Calculated properties

Calculations on a B(N) center (next to 1 Hf, 4 Nb and 1 Ti) in tetragonal Hf1 N4 Nb1 Ti2 in P4mm, tetragonal (1 in 16) with r2SCAN (remark: doubtful) yield a substitution energy E_sub of 1.21 eV.
Calculations on a V(Si)^0 center (8-fold site) in trigonal Si5 Sr3 in P31m, trigonal (48-atom cell) with vdW-DF2 yield a DOS within ~0.4 eV of EF of 0.316 states/eV per atom.
Calculations on monoclinic Ca2 Fe2 Ge2 N1(0 1 0) in C2/m, monoclinic (3.9 Å film) with WC yield a DOS within ~0.2 eV of EF of 0.603 states/eV per atom.
Calculations on a S(P) center in tetragonal P1 Sc1 Sr1 in P4/nmm, tetragonal (1 in 8) with PBEsol yield a DOS within ~0.4 eV of EF of 0.895 states/eV per atom.